| crystal | space group | system | method | result |
|---|---|---|---|---|
| rhombohedral Ag6 Ga1 In1 | R3̄ | - | DFT (r2SCAN) | Vzz at the Ga nucleus 8.46 ×10²¹ V/m²; electric field gradient asymmetry η at the gallium nucleus 0.01; unsigned quadrupole coupling constant (QCC) of Ga 35.0 MHz; maximum gallium nuclear quadrupole resonance (NQR) frequency 17.5 MHz |
| orthorhombic In1 Pt2 Y2 | Cmmm | - | DFT (r2SCAN) | closest Pt–In contact distance 2.76 Å; closest Y–Pt contact distance 2.88 Å |
| cubic Fe1 Ru1 V1 Zn1 | F4̄3m | - | DFT (r2SCAN) | mean atoms-in-molecules (AIM) charge on V 1.01 e; mean atoms-in-molecules (AIM) charge on Fe -0.06 e; mean atoms-in-molecules (AIM) charge on Ru -0.99 e; mean atoms-in-molecules (AIM) charge on Zn 0.04 e |
| orthorhombic Hg1 I2 Zn1 | Cmme | - | r²SCAN+rVV10 | V/N 36.7 Å³/atom |
| hexagonal Al9 Ru2 Sr1 | P6/mmm | - | DFT (r2SCAN) | imaginary part of the interband dielectric function at 0.5 eV 33; imaginary part of the interband dielectric function at 0.75 eV 19; imaginary part of the interband dielectric function at 1 eV 23; imaginary part of the interband dielectric function at 1.25 eV 22; imaginary part of the interband dielectric function at 1.5 eV 14; imaginary part of the interband dielectric function at 2 eV 20 |
| triclinic Ag1 Nb4 P2 Rb1 S20 | P1 | - | r²SCAN+rVV10 | Vzz at the Rb nucleus -2.49 ×10²¹ V/m²; electric field gradient asymmetry η at the rubidium nucleus 0.22; unsigned quadrupole coupling constant (QCC) of Rb 8.05 MHz; maximum rubidium nuclear quadrupole resonance (NQR) frequency 4.06 MHz; Vzz at the Ag nucleus -16.8 ×10²¹ V/m²; electric field gradient asymmetry η at the silver nucleus 0.45 |
| PtAuZn6 | C2/m | - | DFT (r2SCAN) | Pt 5d contribution to N(EF) in states per eV per Pt atom 0.17; Au 5d contribution to N(EF) in states per eV per Au atom 0.052; Zn 3d contribution to N(EF) in states per eV per Zn atom 0.006 |
| orthorhombic Mo1 Nb1 Zr1 | Imma | - | DFT (r2SCAN) | intraband plasma frequency 4.51 eV; RMS Fermi velocity 4.01 ×10⁵ m/s; product of resistivity and mean free path 10.8 ×10⁻¹⁶ Ω m²; smallest intraband plasma frequency 4.21 eV; ωp,max 4.99 eV; figure of merit ρλ along the optimal transport axis 9.36 ×10⁻¹⁶ Ω m² |
| trigonal Ba1 O6 Pu1 Sr1 | P312 | - | DFT (r2SCAN) | closest Pu–O contact distance 1.96 Å; closest Sr–O contact distance 2.46 Å; closest Ba–O contact distance 2.73 Å |
| Ca2Cu2In | C2/c | - | DFT (r2SCAN) | smallest copper–copper separation d_min 2.45 Å; closest Cu–In contact distance 2.73 Å; closest Ca–Cu contact distance 3.08 Å |
| tetragonal In1 Ir1 Pt1 Zr1 | I4̄m2 | - | DFT (r2SCAN) | 5s-projected electron count per In site in the occupied bands 1.1; occupied In 5s band centre relative to EF -7.20 eV; 5p-projected electron count per In site in the occupied bands 2.4; occupied In 5p band centre relative to EF -4.09 eV |
| orthorhombic Ni5 Si3 Sr1 | Cmcm | - | DFT (r2SCAN) | intraband plasma frequency 3.03 eV; RMS Fermi velocity 3.32 ×10⁵ m/s; product of resistivity and mean free path 19.0 ×10⁻¹⁶ Ω m²; smallest intraband plasma frequency 2.64 eV; ωp,max 3.50 eV; figure of merit ρλ along the optimal transport axis 14.6 ×10⁻¹⁶ Ω m² |
| orthorhombic Dy1 Ga1 Pt1 | Pnma | - | DFT (r2SCAN) | imaginary part of the interband dielectric function at 0.5 eV 68; imaginary part of the interband dielectric function at 0.75 eV 59; imaginary part of the interband dielectric function at 1 eV 41; imaginary part of the interband dielectric function at 1.25 eV 25; imaginary part of the interband dielectric function at 1.5 eV 16; imaginary part of the interband dielectric function at 2 eV 13 |
| rhombohedral Cu1 Fe4 La3 O15 Sr2 | R3̄m | - | r²SCAN+U | ρλ product along the least favorable axis 78.1 ×10⁻¹⁶ Ω m²; degree of transport spin polarisation 100 % |
| monoclinic I3 La2 N1 | C2/m | - | r²SCAN+rVV10 | 5d-projected electron count per La site in the occupied bands 1.7; occupied La 5d band center relative to the valence band maximum -2.03 eV; 4f-projected electron count per La site in the occupied bands 0.2; occupied La 4f band center relative to the valence band maximum -0.77 eV; 2p-projected electron count per N site in the occupied bands 3.9; occupied N 2p band center relative to the valence band maximum -0.74 eV |
| monoclinic Cu1 Sb1 Se3 Tl1 | P2₁/m | - | r²SCAN+rVV10 | Tl 6s contribution to N(EF) in states per eV per Tl atom 0.078; Tl 6p contribution to N(EF) in states per eV per Tl atom 0.091; Cu 3d contribution to N(EF) in states per eV per Cu atom 0.34; Sb 5s contribution to N(EF) in states per eV per Sb atom 0.28; Sb 5p contribution to N(EF) in states per eV per Sb atom 0.044; Se 4p contribution to N(EF) in states per eV per Se atom 0.50 |
| tetragonal Hf2 V1 Zn1 | P4/mmm | - | DFT (r2SCAN) | closest Hf–Zn contact distance 2.87 Å; closest Hf–V contact distance 2.88 Å |
| triclinic C₁₈H₂₂N₈O₂S₂ | P1̄ | - | hybrid DFT (HSE06) | calculated Eg (direct) 4.29 eV; bandgap calculated with spin–orbit coupling (SOC) 4.19 eV |
| In2Ti3S8 | C2/m | - | DFT (r2SCAN) | stiffness coefficient c44 28.0 GPa; stiffness coefficient c55 23.1 GPa; stiffness coefficient c66 26.3 GPa; stiffness coefficient c15 5.3 GPa; stiffness coefficient c25 -7.1 GPa; stiffness coefficient c35 -8.8 GPa |
| monoclinic Na5 Pa1 S5 | C2/m | - | r²SCAN shifted to the HSE06 gap | long-wavelength refractive index 2.06; ion-clamped dielectric constant 4.24; RI at 589 nm 2.18; Δn(λ → ∞) 0.012; Δn at 589 nm 0.039; Abbe's number 10 |
| RbBeScTe3 | Cmcm | - | r²SCAN+rVV10 | 5p-projected electron count per Te site in the occupied bands 4.6; occupied Te 5p band center relative to the valence band maximum -2.36 eV |
| triclinic Co1 O12 V5 | P1 | - | r²SCAN+U | bulk modulus B 69 GPa |
| orthorhombic Al1 Co3 Y3 | Cmcm | - | DFT (r2SCAN) | electronic density of states at the Fermi level N(EF) 0.54 per eV per atom |
| trigonal Ce1 Cs2 Gd1 S4 | P3̄m1 | - | r²SCAN+rVV10 | V/N 30.3 Å³/atom |
| monoclinic Cu2 In1 Sn2 | C2/c | - | DFT (r2SCAN) | absorption cross section per unit volume of a small sphere in water from 400 to 700 nm 7.7 μm²/μm³; absorption cross section per unit volume of a small sphere in water from 700 to 1350 nm 2.0 μm²/μm³ |
| orthorhombic Ca1 Pd1 Sn1 | Pnma | - | DFT (r2SCAN) | width of the hyperbolic region 0.00 eV; absorptive part ε2 of the interband dielectric function averaged from 800 to 2500 nm 33 |
| monoclinic Al9 Ni2 | P2₁/c | - | DFT (r2SCAN) | imaginary part of the interband dielectric function at 3 eV 18; imaginary part of the interband dielectric function at 5 eV 5.6 |
| rhombohedral Ga5 Y2 Zn12 | R3̄m | - | DFT (r2SCAN) | 4p-projected electron count per Ga site in the occupied bands 2.9; occupied Ga 4p band centre relative to EF -4.34 eV |
| Sn | P6/mmm | 119Sn Mössbauer spectrum | DFT (r2SCAN) | δ(Sn) relative to CaSnO₃ or SnO₂ 2.56 mm/s; Sn quadrupole splitting 0.68 mm/s; Vzz at the Sn nucleus -8.26 ×10²¹ V/m²; electric field gradient asymmetry η at the tin nucleus 0.00 |
| rhombohedral Ca1 Cl6 Li2 Mg1 | R3 | - | r²SCAN shifted to the HSE06 gap | E_onset (direct absorption, α = 1/μm) 7.13 eV; calculated absorption edge offset above Eg 0.05 eV; E_onset (direct absorption, α = 10/μm) 7.42 eV; α_dir(589 nm) 0.00 per μm; theoretical maximum power conversion efficiency of a 0.5 μm thick solar cell from direct absorption 0.0 % |
| cubic Pt1 Rh1 Ta6 | Pm3̄ | - | DFT (r2SCAN) | mean atoms-in-molecules (AIM) charge on Ta 0.67 e; mean atoms-in-molecules (AIM) charge on Rh -1.80 e; mean atoms-in-molecules (AIM) charge on Pt -2.20 e |
| orthorhombic Ca4 Fe1 N4 | Ibca | - | r²SCAN shifted to the HSE06 gap | refractive index along the a axis at 589 nm 3.25; nb(589 nm) 3.25; refractive index along the c axis at 589 nm 3.43 |